DFT results

r²SCAN+rVV10 on r²SCAN geometries gives interstitial Cu in amorphous Y$_{2}$O$_{3}$ (cell average, taking the minimum-energy configuration from each cell) (remark: not checked against measurements; a learned potential made the glass; charge or spin leaves the guest in some cells) a (+1/-1) thermodynamic transition level above the valence band edge of 3.33 eV.
r²SCAN predicts that $\mathrm{O_{i}}$ in rutile tin dioxide (space group P4$_{2}$/mnm, #136) (lowest-energy configuration for each charge state) (remark: one charge would lose its carrier to a band; not checked against measurements) has a (+2/+1) thermodynamic transition level above the valence band edge of -0.64 eV, a dε(+2/+1)/dP, referenced to the VBM of 5 meV/GPa and a pressure coefficient of the (+2/+1) transition level relative to the conduction band, as depth below the CBM of 49 meV/GPa.
HSE06 predicts that Cl_N defect in a freestanding h-BN monolayer (remark: such values missed their lab check) has a (0/-1) thermodynamic transition level above the valence band edge of 5.41 eV and a (0/-1) transition level referenced to vacuum of -1.16 eV.
r²SCAN predicts that a vacancy of C next to interstitial H in 4H-SiC (space group P63mc) (in its lowest form at each charge) (remark: not checked against measurements) has a (+3/+1) thermodynamic transition level above the valence band edge of 0.43 eV, a dε(+3/+1)/dP, referenced to the VBM of -6 meV/GPa and a pressure coefficient of the (+3/+1) transition level relative to the conduction band, as depth below the CBM of 8 meV/GPa.
r²SCAN predicts that the ($\mathrm{V_{O}}$ + $\mathrm{Al_{Zn}}$) complex in InGaZnO$_{4}$ (IGZO) (space group P2/m, #10) (cation-ordered structure, O site coordinated by 2 Ga + 2 Zn, average distance 2.03 Å, total magnetic moment 1 μB for q = +2 and 0 μB for q = +1, metastable configuration for q = +2) (remark: one charge is never the lowest (negative U); the pair isn't bound at some charges; this method missed its lab check) has a (+2/+1) thermodynamic transition level above the valence band edge of 0.64 eV and a (+2/+1) thermodynamic transition level below the conduction band edge of 1.15 eV.
HSE06 gives Li on Ga's site in beta-Ga2O3 (space group C2/m) (in its lowest form at each charge) (remark: not checked against measurements) a (0/-1) thermodynamic transition level above the valence band edge of 1.35 eV, a dε(0/-1)/dP, referenced to the VBM of -7 meV/GPa and a pressure coefficient of the (0/-1) transition level relative to the conduction band, as depth below the CBM of 54 meV/GPa.
r²SCAN+rVV10 gives a vacancy of S in free-standing monolayer 1T-SnS2 (remark: such values missed their lab check) a (+2/+1) thermodynamic transition level above the valence band edge of 0.61 eV, a (+2/+1) thermodynamic transition level below the conduction band edge of 1.34 eV, a (+2/+1) transition level referenced to vacuum of -6.50 eV, a (+1/0) thermodynamic transition level above the valence band edge of 1.01 eV, a (+1/0) thermodynamic transition level below the conduction band edge of 0.94 eV and a (+1/0) transition level referenced to vacuum of -6.10 eV.
G₀W₀@r²SCAN + r²SCAN+rVV10 relaxation energies gives $\mathrm{Mg_{i}}$ in cristobalite-like germanium diselenide (space group I-42d, #122) (remark: a lower state may be missing; not converged with the cell's size; not checked against measurements) a (+2/0) thermodynamic transition level above the valence band edge of 1.57 eV.
r²SCAN predicts that interstitial Pb in amorphous Al$_{2}$O$_{3}$ (cell average, taking the minimum-energy configuration from each cell) (remark: not checked against measurements; a learned potential made the glass; inside a band) has a (+4/+2) thermodynamic transition level above the valence band edge of -0.40 eV.
DD-RSH-CAM gives $\mathrm{Ta_{Si}}$ in sinoite (disilicon dinitride oxide) (remark: spin-orbit coupling matters here, and is left out; less sure for a partly filled d or f shell; the host's gap may be too wide; this method missed its lab check) a (+1/0) thermodynamic transition level above the valence band edge of 4.66 eV and a (+1/0) thermodynamic transition level below the conduction band edge of 3.45 eV.
HSE06 predicts that the ($\mathrm{H_{i}}$ + $\mathrm{Ga_{Si}}$) complex in quartz (silica) (space group P3$_{2}$21, #154) (M$_{tot}$ = 0 μ_B at q = 0, M$_{tot}$ = 1 μ_B at q = -1) (remark: it has rearranged away from the named sites; one charge is never the lowest (negative U)) has a (0/-1) thermodynamic transition level above the valence band edge of 7.31 eV and a (0/-1) thermodynamic transition level below the conduction band edge of 0.51 eV.
HSE06 gives $\mathrm{Ce_{Y}}$ in cubic yttrium oxide (lattice site of multiplicity 8 and Wyckoff letter a, bonded to 6 O, bond lengths averaging 2.28 Å) (remark: less sure for a partly filled d or f shell; the carriers may be the host's own; a charge may not be stable; the host's gap may be too narrow; not checked against measurements) a (0/-1) thermodynamic transition level above the valence band edge of 5.37 eV and a (0/-1) thermodynamic transition level below the conduction band edge of 0.28 eV.
r²SCAN with HSE06 band edges predicts that $\mathrm{N_{Ge}}$ in GeSi$_{3}$ (space group P-4m2, #115) (ordered phase of the alloy) (remark: a charge may not be stable; this method missed its lab check) has a (0/-1) thermodynamic transition level above the valence band edge of 0.82 eV and a (0/-1) thermodynamic transition level below the conduction band edge of 0.10 eV.
r²SCAN+rVV10 + spin-orbit coupling gives a single O$_{2}$-for-Se substitution in freestanding 1L InSe (remark: one charge is never the lowest in HSE06 (negative U); such values missed their lab check) a (0/-1) thermodynamic transition level above the valence band edge of 2.38 eV, a (0/-1) thermodynamic transition level below the conduction band edge of -0.33 eV, a (0/-1) transition level referenced to vacuum of -3.86 eV, a (-1/-2) thermodynamic transition level above the valence band edge of 2.12 eV, a (-1/-2) thermodynamic transition level below the conduction band edge of -0.07 eV and a (-1/-2) transition level referenced to vacuum of -4.12 eV.
r²SCAN+rVV10 with HSE06 band edges predicts that $\mathrm{P_{Mo}}$ in molybdenite (molybdenum disulfide) (space group P6$_{3}$/mmc, #194) (remark: this method missed its lab check) has a (0/-1) thermodynamic transition level above the valence band edge of 0.42 eV and a (0/-1) thermodynamic transition level below the conduction band edge of 1.06 eV.
r²SCAN+rVV10 gives Cr_Zr in free-standing monolayer 1T-ZrSe$_{2}$ (remark: a shallow level, mostly set by the cell's size; depends on the cell's size; such values missed their lab check) a (0/-1) thermodynamic transition level above the valence band edge of 0.16 eV, a (0/-1) thermodynamic transition level below the conduction band edge of 0.68 eV and a (0/-1) transition level referenced to vacuum of -5.83 eV.
r²SCAN+rVV10 on r²SCAN geometries predicts that interstitial Mg in amorphous GeO$_{2}$ (cell average, taking the minimum-energy configuration from each cell) (remark: not checked against measurements; a learned potential made the glass; a charge between them is left out, as it didn't stay on the guest) has a (+2/0) thermodynamic transition level above the valence band edge of 2.29 eV.
r²SCAN with HSE06 band edges gives $\mathrm{W_{Al}}$ in CuAu-ordered GaAlAs$_{2}$ (space group P-4m2, #115) (ordered phase of the alloy) (remark: spin-orbit coupling matters here, and is left out; less sure for a partly filled d or f shell) a (+1/0) thermodynamic transition level above the valence band edge of 1.10 eV, a (+1/0) thermodynamic transition level below the conduction band edge of 0.75 eV, a (0/-1) thermodynamic transition level above the valence band edge of 1.63 eV and a (0/-1) thermodynamic transition level below the conduction band edge of 0.22 eV.
HSE06 gives $\mathrm{B_{Hf}}$ in HfZrO$_{4}$ (HZO) (space group Cmmm, #65) (remark: the host's gap may be too narrow; not checked against measurements) a (+3/+2) thermodynamic transition level above the valence band edge of 1.01 eV and a (+3/+2) thermodynamic transition level below the conduction band edge of 4.30 eV.
r²SCAN predicts that $\mathrm{Zn_{i}}$ in zinc-blende SiGe (ordered compound, not a random alloy, M$_{tot}$(q = +1) = 1 μB, M$_{tot}$(q = 0) = 0 μB) (remark: this method missed its lab check) has a (+1/0) thermodynamic transition level above the valence band edge of 0.25 eV and a (+1/0) thermodynamic transition level below the conduction band edge of 0.52 eV.
r²SCAN+rVV10 predicts that the intralayer interstitial W_i in free-standing Janus 2H WSSe monolayer (remark: the same atoms are lower as another defect; a charge between them is left out, and may be lower; such values missed their lab check) has a (0/-2) thermodynamic transition level above the valence band edge of 2.09 eV, a (0/-2) thermodynamic transition level below the conduction band edge of -0.24 eV and a (0/-2) transition level referenced to vacuum of -3.57 eV.
HSE06 predicts that $\mathrm{B_{O}}$ in α-alumina (space group R-3c, #167) (remark: an unsure finite-size correction; the host's gap may be too narrow) has a (+5/+3) thermodynamic transition level above the valence band edge of 2.38 eV and a (+5/+3) thermodynamic transition level below the conduction band edge of 5.73 eV.
HSE06 predicts that $\mathrm{Re_{Mo}}$ in 2H-molybdenum ditelluride (remark: spin-orbit coupling matters here, and is left out; less sure for a partly filled d or f shell) has a (+1/0) thermodynamic transition level above the valence band edge of 0.74 eV, a (+1/0) thermodynamic transition level below the conduction band edge of 0.47 eV, a (0/-1) thermodynamic transition level above the valence band edge of 1.05 eV and a (0/-1) thermodynamic transition level below the conduction band edge of 0.16 eV.
r²SCAN+rVV10 predicts that Se-for-Pd substitution in suspended single-layer penta-PdSe$_{2}$ (remark: such values missed their lab check) has a (+1/0) thermodynamic transition level above the valence band edge of -0.29 eV, a (+1/0) thermodynamic transition level below the conduction band edge of 1.90 eV, a (+1/0) transition level referenced to vacuum of -5.90 eV, a (0/-1) thermodynamic transition level above the valence band edge of 1.97 eV, a (0/-1) thermodynamic transition level below the conduction band edge of -0.36 eV and a (0/-1) transition level referenced to vacuum of -3.64 eV.
HSE06 + a hydrogenic model with r²SCAN's band mass predicts that $\mathrm{B_{Cd}}$ in zinc-blende cadmium sulfide (space group F-43m, #216) (remark: this method missed its lab check) has a (+1/0) thermodynamic transition level above the valence band edge of 2.08 eV and a (+1/0) thermodynamic transition level below the conduction band edge of 0.03 eV.
Experiment gives GaN (P63mc) a defect level above the valence band of 0.6 eV (for As, donor-like state, approximate value). r²SCAN with HSE06 band edges gives $\mathrm{As_{N}}$ in wurtzite gallium nitride (remark: the host's gap may be too narrow) a (+1/0) thermodynamic transition level above the valence band edge of 0.81 eV and a (+1/0) thermodynamic transition level below the conduction band edge of 2.41 eV.
r²SCAN gives $\mathrm{S_{O}}$ in c-indium oxide (M$_{tot}$ = 1 μ_B at q = +1, M$_{tot}$ = 0 μ_B at q = 0) (remark: one charge is never the lowest (negative U); this method missed its lab check) a (+1/0) thermodynamic transition level above the valence band edge of 0.44 eV and a (+1/0) thermodynamic transition level below the conduction band edge of 1.23 eV.
HSE06 gives $\mathrm{Zr_{Si}}$ in beta-silicon nitride (space group P6$_{3}$/m, #176) (M$_{tot}$ = 0 μ_B at q = 0, M$_{tot}$ = 1 μ_B at q = -1) a (0/-1) thermodynamic transition level above the valence band edge of 4.47 eV and a (0/-1) thermodynamic transition level below the conduction band edge of 1.30 eV.
DD-r²SCAN predicts that the ($\mathrm{N_{i}}$ + $\mathrm{Ti_{Hf}}$) complex in monoclinic hafnium oxide (lowest-energy configuration for each charge state) (remark: not checked against measurements) has a (+1/-1) thermodynamic transition level above the valence band edge of 3.09 eV, a dε(+1/-1)/dP, referenced to the VBM of 28 meV/GPa and a pressure coefficient of the (+1/-1) transition level relative to the conduction band, as depth below the CBM of -20 meV/GPa.
DD-r²SCAN gives the ($\mathrm{H_{i}}$ + $\mathrm{B_{C}}$) complex in diamond (carbon) (lowest-energy configuration for each charge state) (remark: the pair may not be bound) a (-1/-2) thermodynamic transition level above the valence band edge of 5.26 eV, a dε(-1/-2)/dP, referenced to the VBM of 4 meV/GPa and a pressure coefficient of the (-1/-2) transition level relative to the conduction band, as depth below the CBM of 1 meV/GPa.
r²SCAN with HSE06 band edges gives $\mathrm{Fe_{Ta}}$ in anosovite-type tantalum(V) nitride (Wyckoff position 4c, coordinated by 6 N at an average distance of 2.08 Å) (remark: less sure for a partly filled d or f shell; a charge may not be stable; this method missed its lab check) a (-2/-3) thermodynamic transition level above the valence band edge of 2.05 eV and a (-2/-3) thermodynamic transition level below the conduction band edge of 0.22 eV.
DD-RSH-CAM predicts that $\mathrm{Cr_{Zn}}$ in B4 zinc oxide (remark: less sure for a partly filled d or f shell; the host's gap may be too wide; this method missed its lab check) has a (+2/+1) thermodynamic transition level above the valence band edge of 1.86 eV and a (+2/+1) thermodynamic transition level below the conduction band edge of 2.08 eV.